DFT results

| formula | symmetry | case | theory | remark | result |
|---|---|---|---|---|---|
| the aqueous cleavage of the Ti-O bond of Ti(OH)3-OTi(OH)3 (a cluster model of TiO2) by two HF | - | 3 further explicit waters, etchant at 1 mol/L, its parts already together, an alternative to the lowest path found, a path on which the metal first binds the new group | LC-ωPBE-D3(BJ)/SMD//B3LYP-D4 | this method missed its lab check; the metal has fewer neighbors than in many solids, so may react far more easily than its film; the metal may hold too few waters; ωB97M-V's barriers on metals are below measured ones; forms with a further bridge, which can be much lower, were left out | effective activation Gibbs energy at 25 °C (maximum rise above the lowest preceding minimum, reactants included) 41.5 kJ mol⁻¹ |
| aqueous cleavage of the Si-B bond of SiH2(OH)-BH3⁻ (a cluster model of boron-doped silicon) by water (helped by NH3) | - | microsolvated by 3 additional H2O, c(etchant) = 1 mol/L, direct path without an adduct | r2SCAN-D4/SMD//B3LYP-D4 | this method missed its lab check; the change with temperature is unreliable | log10 of the reaction rate per bond in 1/s from the Eyring equation at 80 °C with 1 M etchant -6.5 |
| clean wz-ZnO(101̄0) surface | - | ordered monolayer of the phosphonic acid C11H25O3P (R-PO(OH)2 → RPO3H* + H*, R = undecyl, H* on a surface anion), areal density 3.98 nm⁻², 2-molecule supercell | BEEF-vdW on rev-vdW-DF2 geometries | not checked against measurements; a proton has passed between the heads, so the equation gives their average form | average reaction energy per adsorbate (uncoated surface and gas as reference, negative = favourable) -3.14 eV |
| B3-type AlN with cation-site occupancies of 12.5% Be and 12.5% Sn | - | fully relaxed, single Al₃₆Be₆Sn₆N₄₈ SQS | DFT-LDA | not checked against measurements | lattice constant a 4.365 Å |
| amorphous oxide with a metal composition of In:Ga:Zn = 1:3:2 | - | Zn atom (bonded to 4 O; 3.86 Å from the defect) at an O vacancy holding one H (charge +1; as H on metal; the missing O was bonded to 2 Ga and 2 Zn; nearest metals Zn at 1.7 Å, Ga at 1.9 Å, Ga at 2.3 Å, Zn at 2.4 Å and Ga at 3.4 Å) | r2SCAN meta-GGA | such values missed their lab check; a learned potential made the glass | ⁶⁷Zn quadrupolar coupling constant C_Q 36.6 MHz; electric-field-gradient (EFG) asymmetry η 0.63 |
| cubic cobalt aluminide | Pm3̄m, no. 221 | randomly placed interstitial O atoms, 6.1 per 100 host sites, ferromagnetic initial configuration | LDA on PBEsol geometries | the interstitials may not be on their most stable site; not fully relaxed | mean absolute local magnetic moment 0.00 μ_B; maximum absolute atomic magnetic moment 0.08 μ_B |
| tetragonal dititanium nitride | P4₂/mnm, no. 136 | point defect Brᵢ, energetically preferred site, Br with 8 Ti and 4 N neighbors, referenced to Br₂ gas | r2SCAN meta-GGA | not checked against measurements | heat of solution without zero-point correction 3.88 eV; ZPE-corrected solution energy 3.91 eV |
| Cl on O's site in amorphous In-Zn oxide (In:Zn = 5:1) | - | - | DD-PBE0 | a learned potential made the glass; not checked against measurements; some sites trap no further electrons; some of its traps are shallow in r2SCAN, and may ionise in a larger cell | transition energy E(+1/-1), standard deviation over sites 0.42 eV |
| freestanding (001)-oriented ZrO₂ thin film 6 cation layers thick, cut from the ferroelectric orthorhombic Pca2_1 phase | - | bulk polarization along c, 1×2 supercell (53 Å²) containing 1 Ba in place of Zr in the central layers and 1 O vacancy, with 2 OH⁻ bound to the positive termination and as many H⁺ to the negative | LDA on r2SCAN+rVV10 geometries | not checked against measurements | E_sol per Ba (rocksalt BaO → monoclinic ZrO₂) 0.166 eV per Ba |
| the second intermediate in the aqueous cleavage of the Ge-O bond of GeF3-OSi(OH)3 (a cluster model of a silicate of Ge) by HF2⁻ | - | 3 further explicit waters, etchant at 1 mol/L, associative path; at this point: adduct | B3LYP-D4/C-PCM | - | Ge–O_LG distance (LG: leaving group) 1.856 Å |
| amorphous SiO₂ surface carrying 4.1 × 10¹⁴ OH/cm² | - | band of the Si-O stretch of OH bonded to Si (mixed with the Si-O stretch of O bonded to Hf and Si; the higher in wavenumber of 2 such; one mode per cell) at the reacting site after the step O-H* + O-HfCl3* → (O)2HfCl2* + HCl (earlier: HfCl4 binds at O-H and loses Cl as HCl), A_cell = 1.5 nm² | rev-vdW-DF2 | one small patch, and a learned potential made the glass; the product may have lower forms | average length of the bonds undergoing the stretching vibration 1.617 Å |
| wurtzite GaN co-doped with Mg (8.33% of cation sites) and Ta (4.17% of cation sites) | - | σ = 0, Ga₄₂Mg₄Ta₂N₄₈ SQS (one configuration), lowest path found for P reversal of 48 f.u., no constraint on the path | HSE06 on r2SCAN+rVV10 geometries | not checked against measurements | energy barrier to polarisation reversal, ΔEb 102.0 meV per formula unit |
| the gas-phase dissociation AsMe2(NEtMe) → AsMe2 + NEtMe | - | - | B2GP-PLYP-D3(BJ)//ωB97X-D3(BJ) | not checked against measurements | BDE(0 K) 2.40 eV |
| strontium and molybdenum co-doped tetragonal-phase HfO₂ (P42/nmc), at 6.25% and 6.25% of cation sites, respectively | - | fully relaxed, single Hf₂₈Sr₂Mo₂O₆₄ SQS | DFT-LDA | not checked against measurements; the tetragonal cell is distorted, and is tetragonal only on average | short lattice constant of the pseudocubic cell 5.049 Å; length of the middle pseudocubic axis 5.076 Å; length of the longest pseudocubic cell edge 5.113 Å |
| amorphous oxide of Ga and Zn in the atomic ratio 1:5 | - | O atom (neighbours Ga at 1.83 Å (which has 4 O), Zn at 2.04 Å (4 O), Zn at 2.08 Å (4 O), Zn at 2.23 Å (5 O); 3.88 Å from the defect) at an O vacancy (charge +2; the missing O was bonded to 4 Zn; nearest metals Zn at 1.6 Å, Zn at 1.9 Å, Zn at 2.2 Å, Zn at 2.5 Å and Zn at 3.1 Å), convolved with a 1 eV broadening function, energies calibrated on the observed peak of ZnO | LAK with a full core hole on r2SCAN geometries | not checked against measurements; a learned potential made the glass; includes a lasting rearrangement of the glass | X-ray absorption cross-section σ at O K-edge peak 1 of 3 1.14 Mb; X-ray absorption cross-section σ at the 2nd of 3 O K-edge peaks 0.61 Mb; O K-edge absorption cross section at the 3rd of 3 peaks 0.52 Mb |
| a bilayer of ZrSSe (Se-Zr-S from the bottom) on HfSe2 midway between AbC AbC and AbC BcA stacking | - | sites lettered from the bottom, anions in capitals, strained to a common lattice | rev-vdW-DF2 | not checked against measurements | electrostatic potential difference (vacuum above minus vacuum below) 7.5 mV |
| TiO₂(001) (anatase, hydroxylated, terminal OH at 4.7 nm⁻²) | - | F atom (bonded to B; one of 3 alike) of intact adsorbed BF3, surface coverage 0.78 nm⁻² | PBEsol ΔSCF on r2SCAN+rVV10 geometries | not checked against measurements; the real surface's full reconstruction is left out | F 1s core-level shift (CLS) from the line of F bound to B in gas-phase BF₃ -3.71 eV |
| reaction Pt(MeCp)* → Pt(cyclo[C(CH2)CHCHCHCH])* + H* on Pt(111) | - | - | harmonic transition-state theory on r2SCAN+rVV10//rev-vdW-DF2 | the same calculation in rev-vdW-DF2 missed its lab check on barriers; the barrier may be too low, as DFT didn't follow the whole path | log10 k_fwd (s⁻¹) at 200 °C 5.0; log10 k_fwd (s⁻¹) at 300 °C 6.3; log10 k_fwd (s⁻¹) at 400 °C 7.2 |
| heavily silicon-doped BP (F-43m, 2.7×10²¹ dopant atoms/cm³ on 6.25% of the boron sites) | - | periodically doped with neutral impurities, r2SCAN cell parameters from before doping, excluding SOC | LAK on r2SCAN geometries | not checked against measurements | impurity scattering potential for electrons (rms matrix element times cell volume) at q = 1.39 Å⁻¹ and 0.10 eV from the conduction band edge 36 eV Å³ |
| the aqueous equilibrium [VO(H2O)5]²⁺ + C6H4O2²⁻ ⇌ [VO(C6H4O2)(H2O)3] + 2 H2O | - | ligand, in any protonation state: catecholate | ωB97M-V/SMD//B3LYP-D4 with no outer waters | this method missed its lab check; the method's mean absolute error on like measurements is 9.3 log units | log10 of the stability constant at 25 °C 40.2; standard free energy of reaction (ΔG°_r, 25 °C) -229.5 kJ mol⁻¹ |
| bare monoclinic HfO2(001) | - | surface Hf atom (bonded to 6 O; 0.9 Å below the adsorbate-free surface's top heavy atom) beside reacted SiMe3(NHSiMe3) (split into C3H10NSi (on Hf) and C3H9Si (on O)), coverage 0.95 per nm² | PBEsol ΔSCF on r2SCAN+rVV10 geometries | its lab check passed, but had no case like this; the surface is metastable, as it has a lower form; other products may be lower; less sure for a transition metal in a compound | ΔBE(Hf 4f7/2) vs. the substrate peak -0.14 eV |
| cubic silicon | Fd3̄m, no. 227 | interstitial Si at the Frank partial of vacancy type, Burgers vector 1/3⟨111⟩, line along ⟨110⟩, fault plane (111), core structure: 5/7 ring, with every atom fourfold, one defect per 15.4 Å of line | r2SCAN meta-GGA | - | distance from the dislocation core center to the most stable site, q = 0 1.7 Å; percentage excess in Voronoi volume, in the pristine core, at its preferred site in charge state 0 3.0 % |
| Ir(CO)2 adsorbed on Ir(100) | - | - | optB88-vdW//rev-vdW-DF2 | the same calculation in rev-vdW-DF2 missed its lab check | formation energy relative to Ir(s), CH₄(g), H₂O(g) and H₂(g) 1.89 eV |
| a shorted capacitor of polar (Pca21) Hf0.5Zr0.5O2 (001) between O-ended IrO2(100) electrodes | - | 8 cation planes thick, ordered alloy, rutile IrO2 strained to fit the film, abrupt single-domain model, polarization counted from cubic fluorite, with 1/2 O removed for each outermost cation at its top interface, polarized toward the top interface | PBEsol on r2SCAN+rVV10 geometries | not checked against measurements; an electrode reconstructed; the film became distorted at an interface | out-of-plane electric field Ez inside the film (negative if antiparallel to P) -9.7 MV/cm |
| α-alumina | R3̄c, no. 167 | Y_Al–La_Al, charge +2, spin 1, about C1 symmetry, nucleus: La with 10 O at 2.14 to 2.97 Å, part of the defect, 4.21 Å from the atom with the most spin | DD-PBE0 on HSE06 geometries | - | Voronoi spin population of the atom 0.043 electrons |
| the reaction SiHCl3* → SiHCl2* + Cl* on Ni/Si-terminated NiSi(111) precovered with 1.9 acac per nm² | - | 1.54 nm² cell, acac: acetylacetonate | optB88-vdW//rev-vdW-DF2 | the same calculation in rev-vdW-DF2 missed its lab check on clean surfaces' barriers; the path may rise further; only an estimate, as no saddle converged | forward barrier Ea,fwd, referenced to the adsorbed reactant 0.51 eV; reverse reaction barrier with respect to separately adsorbed products 1.66 eV; ETS − E(gas-phase reactant) -0.13 eV |
| bixbyite In2O3 | Ia-3 | F on O's site next to a vacancy of In, on the In site with 6 O neighbours at a mean 2.19 Å, net spin 1 μB at charge -1 and 0 μB at charge -2 | r2SCAN meta-GGA | one charge is never the lowest (negative U); the host also self-traps holes; such barriers missed their lab check, and real ones can be far lower | Eb (Marcus), hole capture, q = -2 0.04 eV |
| cubic nickel monoaluminide | Pm3̄m, no. 221 | Os diffusion by exchange with a vacancy, from Os_Al plus V_Al, ground-state pair has Os moved to the Ni sublattice, rich-limit chemical potentials from the elements or vanishing vacancy formation energy, competing compounds neglected | r2SCAN meta-GGA | this method missed its lab check; a lower, disordered structure isn't counted; an upper bound; diffusion in real samples may be far faster | diffusion activation energy at the equilibrium vacancy concentration under Ni-rich conditions 2.83 eV; diffusion activation energy at the equilibrium vacancy concentration under Al-rich conditions 3.89 eV |
| amorphous oxide with a metal composition of In:Ga:Zn = 2:3:1 | - | In atom (bonded to 5 O; 3.10 Å from the defect) at an O vacancy holding one H (charge -1; as H on metal; the missing O was bonded to 1 In, 1 Ga and 1 Zn; nearest metals In at 1.8 Å, Zn at 2.1 Å, Ga at 2.3 Å, In at 3.2 Å and In at 3.3 Å) | LAK on r2SCAN geometries | such values missed their lab check, which had only other elements; a learned potential made the glass; it may ionize in a larger cell; metals trap two of the electrons, and in HSE06 such forms are almost never as stable as charge +1; includes a lasting rearrangement of the glass; the sign means little, as η is near 1 | indium-115 quadrupolar coupling C_Q -159 MHz |
| amorphous InGaZnO₄ surface carrying 6.9 × 10¹⁴ OH/cm² | - | band of the bend of OH bonded to two Zn (one mode per cell) at the reacting site after the step O-H* + TiCl4 → O-TiCl3* + HCl, A_cell = 1.2 nm² | DFT (PBEsol) | such values missed their lab check in r2SCAN+rVV10; one small patch, and a learned potential made the glass; the product may have lower forms | vibrational frequency in the harmonic approximation 785 1/cm |
| decomposition of surface-bound CH₃CH₂OH to surface-bound CH₃CHOH and H on Mo(110) with 3.6 coadsorbed PF₃ per nm² | - | lateral cell area: 1.12 nm² | r2SCAN+rVV10//rev-vdW-DF2 | the same calculation in rev-vdW-DF2 missed its lab check on clean surfaces' barriers | forward barrier Ea,fwd, referenced to the adsorbed reactant 0.73 eV; reverse reaction barrier with respect to separately adsorbed products 1.33 eV; TS energy shift, covered minus clean surface, gas-referenced -0.17 eV |
| a-Si₂N₂O (1.7 NH₂ nm⁻², 3.4 OH nm⁻², 3.4 NH nm⁻²) | - | etch step (*N)(*O)2SiF + HF(g) + H2O(g) → (*N)(*O)SiF2 + *OH + H2O(g) (HF breaking the Si-O back bond, with H2O as the proton's relay), Si centre, starting bond lengths Si–F 1.59 Å, Si–O 1.62 Å, Si–O 1.62 Å, Si–N 1.70 Å, 1.62 Å bond cleaved, surface area per cell 1.18 nm² | HSE06-D3(BJ)//r2SCAN+rVV10 | one patch of a glass that a learned potential made; one site of one small amorphous model; the surface is metastable, as it has a lower form | calculated initial thin-slab band gap including surface states 5.28 eV; position of the slab's highest filled level prior to reaction, with the vacuum level set to zero -6.67 eV; pre-reaction lowest unoccupied energy level of the slab with respect to vacuum -1.39 eV |